crystal	case	theory	remark	result
SiO2 on Si3N4	Si atom (bonded to 1 O at 1.79 Å and 4 N at 1.79 to 2.00 Å; bonded to the added O; 3.2 Å into the amorphous Si3N4 from the interface) at interstitial O (charge -2; 2.6 Å into the amorphous Si3N4 from the interface) in a stack	PBEsol ΔSCF on HSE06 geometries	atoms' shifts narrowly missed their lab check; one small model of the interface; the frozen core made Si's shifts 12% too large in test molecules	Si 2p binding energy shift relative to the average inside the defect-free amorphous Si₃N₄ -0.60 eV; initial-state Si 2p CLS vs. the mean line of the defect-free a-Si₃N₄ interior -0.56 eV; total minus initial-state Si 2p BE shift, both measured from the mean line inside the amorphous Si₃N₄ with the defect absent -0.04 eV
(11̄00) GaN capped with SiO₂	Si atom (bonded to 3 O at 1.59 to 1.71 Å and 1 N at 1.73 Å; 3.1 Å from the defect's centre; 0.9 Å into the amorphous SiO2 from the interface) at a Ga dangling bond (backed by three N) with added H (charge +2; 0.3 Å into the amorphous SiO2 from the interface) in a stack	HSE06 ΔSCF	atoms' shifts narrowly missed their lab check; one small model of the interface; the passivant doesn't stay bonded at the defect; a bond of the stack has broken; the defect has rebonded away from its first site; the frozen core made Si's shifts 12% too large in test molecules	ΔBE (Si 2p, same atom, with defect minus without) 2.05 eV
SiO2 on the polar faces of 4H-SiC	Si atom (bonded to 4 C at 1.84 to 1.92 Å; bonded to the added C; 5.7 Å into the 4H-SiC from the interface at the Si face (0001) of 4H-SiC) at interstitial C (charge +2; 6.8 Å into the 4H-SiC from the interface at the Si face (0001) of 4H-SiC) in a stack	PBEsol ΔSCF on HSE06 geometries	atoms' shifts narrowly missed their lab check; one small model of the interface; the frozen core made Si's shifts 12% too large in test molecules	shift in the silicon 2p core-electron binding energy from its mean inside the pristine 4H-SiC 1.17 eV; initial-state Si 2p CLS vs. the mean line of the defect-free 4H-SiC interior 1.27 eV; total minus initial-state Si 2p core-level shift, both referenced to the mean line inside defect-free 4H-SiC -0.10 eV
Si₃N₄ on polar-face Al₀.₂₅Ga₀.₇₅N	Si atom (bonded to 4 N at 1.70 to 1.78 Å; 3.4 Å from the defect's centre; 3.2 Å into the amorphous Si3N4 from the interface at the N face (000-1) of Al0.25Ga0.75N) at an N vacancy (charge +1; 4.0 Å into the amorphous Si3N4 from the interface at the N face (000-1) of Al0.25Ga0.75N) in a stack	r²SCAN ΔSCF on HSE06 geometries	atoms' shifts narrowly missed their lab check; one small model of the interface; the frozen core made Si's shifts 12% too large in test molecules	ΔBE (Si 2p, same atom, with defect minus without) 1.01 eV
HfO₂/SiO₂ on (001) Si₀.₇₅Ge₀.₂₅ coherently strained to silicon	Si atom (bonded to 1 H at 1.47 Å, 2 Si at 2.31 to 2.33 Å and 1 Ge at 2.39 Å; bonded to the added H; 1.5 Å into the Si0.75Ge0.25 from the Si0.75Ge0.25/SiO2 interface at the channel's upper face) at a Si vacancy with added 4 H (charge 0; 3.0 Å into the Si0.75Ge0.25 from the Si0.75Ge0.25/SiO2 interface at the channel's upper face) in a stack	PBEsol ΔSCF on HSE06 geometries	atoms' shifts narrowly missed their lab check; one small model of the interface; the alloy is an ordered stand-in; the frozen core made Si's shifts 12% too large in test molecules	ΔBE (Si 2p, same atom, with defect minus without) -0.05 eV; initial-state contribution to the Si 2p core-level shift relative to the same atom without the defect -0.26 eV; core-hole screening contribution to the Si 2p shift with respect to the same atom in the absence of the defect 0.21 eV
amorphous InGaZnO₄ capped with amorphous SiO₂ (model no. 2)	Si atom (bonded to 4 O at 1.57 to 1.77 Å; 2.7 Å from the defect's centre; 5.1 Å into the amorphous SiO2 from the interface) at an O vacancy with added H (charge +3; 4.6 Å into the amorphous SiO2 from the interface) in a stack	PBEsol ΔSCF on HSE06 geometries	atoms' shifts narrowly missed their lab check; one small model of the interface; includes a wider rearrangement of the stack; atoms move off their sites; the passivant doesn't stay bonded at the defect; the frozen core made Si's shifts 12% too large in test molecules	Si 2p binding energy shift relative to the average inside the defect-free amorphous SiO₂ 2.08 eV; initial-state Si 2p CLS vs. the mean line of the defect-free a-SiO₂ interior 2.22 eV; total minus initial-state Si 2p BE shift, both measured from the mean line inside the amorphous SiO₂ with the defect absent -0.14 eV
4H-CSi	Sc-C pair (Sc_Si–Cᵢ), 4H polytype, charge +1, on the Si site with 4 C at 1.88 to 1.89 Å and the C site with 4 Si at 1.89 Å, atom: Si with 4 C at 1.84 to 1.88 Å, 2.6 Å from the defect	HSE06 ΔSCF on r²SCAN geometries	such values missed their lab check; the frozen core may make Si's shifts 10 to 20% too large	silicon 2p core-electron binding energy minus its value at the same site in the defect-free lattice 0.82 eV; ΔEB(Si 2p) relative to the perfect-crystal Si site average 0.84 eV
SiO₂/Si(110)	Si atom (bonded to 1 F at 1.59 Å, 2 O at 1.60 to 1.61 Å and 1 Si at 2.32 Å; bonded to the added F; 1.3 Å into the amorphous SiO2 from the interface) at a Si dangling bond (backed by two O and one Si) with added F (charge 0; 1.7 Å into the amorphous SiO2 from the interface) in a stack	HSE06 ΔSCF	atoms' shifts narrowly missed their lab check; one small model of the interface; the frozen core made Si's shifts 12% too large in test molecules; includes this model's interface dipole	Si 2p BE shift (zero at the mean line inside defect-free Si) 2.76 eV
SiO₂-capped Si₀.₇₅Ge₀.₂₅(001) pseudomorphically strained to silicon	Si atom (bonded to 3 O at 1.61 to 1.65 Å and 1 Si at 2.52 Å; 1.3 Å from the defect's centre; 5.6 Å into the amorphous SiO2 from the other interface) at an O vacancy (charge 0; 5.6 Å into the amorphous SiO2 from the interface) in a stack	r²SCAN ΔSCF on HSE06 geometries	atoms' shifts narrowly missed their lab check; one small model of the interface; the alloy is an ordered stand-in; the frozen core made Si's shifts 12% too large in test molecules; includes this model's interface dipole	Si 2p core-level shift relative to the mean binding energy inside defect-free Si₀.₇₅Ge₀.₂₅ 3.75 eV
Al₂O₃/Si(001)	Si atom (bonded to 2 O at 1.70 to 1.80 Å and 2 Si at 2.41 to 2.44 Å; 0.0 Å from the defect's centre; 0.1 Å into the Si from the interface) at a Si dangling bond (backed by two Si and one O) (charge +1; 0.1 Å into the Si from the interface) in a stack	HSE06 ΔSCF	atoms' shifts narrowly missed their lab check; one small model of the interface; the frozen core made Si's shifts 12% too large in test molecules	Si 2p BE shift (zero at the mean line inside defect-free Si) 2.87 eV
ZrO2/SiO2 on Si(001)	Si atom (bonded to 3 O at 1.62 to 1.67 Å and 1 Si at 2.51 Å; 1.4 Å from the defect's centre; 2.4 Å into the amorphous SiO2 from the Si/SiO2 interface at the channel's upper face) at an O vacancy (charge 0; 2.2 Å into the amorphous SiO2 from the Si/SiO2 interface at the channel's upper face) in a stack	r²SCAN ΔSCF on HSE06 geometries	atoms' shifts narrowly missed their lab check; one small model of the interface; the frozen core made Si's shifts 12% too large in test molecules; includes this model's interface dipole	Si 2p BE shift (zero at the mean line inside defect-free Si) 3.20 eV
m-HfO₂(001) on a-SiO₂	Si atom (bonded to 3 O at 1.62 to 1.65 Å and 1 Si at 2.32 Å; 1.3 Å from the defect's centre; 5.2 Å into the amorphous SiO2 from the interface) at an O vacancy (charge 0; 6.2 Å into the amorphous SiO2 from the interface) in a stack	PBEsol ΔSCF on HSE06 geometries	atoms' shifts narrowly missed their lab check; one small model of the interface; the frozen core made Si's shifts 12% too large in test molecules	ΔBE (Si 2p, same atom, with defect minus without) -0.63 eV; initial-state contribution to the Si 2p core-level shift relative to the same atom without the defect -0.26 eV; core-hole screening contribution to the Si 2p shift with respect to the same atom in the absence of the defect -0.37 eV